{"compound": "reaction OH* → H* + O* on Si-terminated tetragonal MoSi2(112) precovered with 12.1 O per nm²", "system": "slab area 1.24 × 10⁻¹⁴ cm² per cell", "method": "RPBE//rev-vdW-DF2", "remark": "not checked against measurements; the surface itself rearranges; the layer rearranges into a higher form than its reference, and a lower one may exist; the layer has a lower arrangement that the search missed; may include a further rebuilding of the surface", "surface reaction energy ΔE, each adsorbate in its own cell [eV]": 0.75}
{"compound": "SiC", "space_group": "P6₃mc", "system": "carbon occupying the silicon site at a single Shockley fault with (3,1) stacking on the (0001) plane, 4H, Zhdanov notation read toward the Si face, charge state 0, relative to the same defect on the bulk cubic site", "method": "HSE06 on r2SCAN geometries (VASP)", "remark": "not checked against measurements", "relative energy of the site in a cubic-stacked layer 0.9 Å from the fault centre towards the anion-terminated face [eV]": 0.021, "site energy at 1.6 Å from the fault center toward the cation face (hexagonal stacking) [eV]": 0.050, "relative energy of the site in a cubic-stacked layer 3.5 Å from the fault centre towards the anion-terminated face [eV]": -0.009}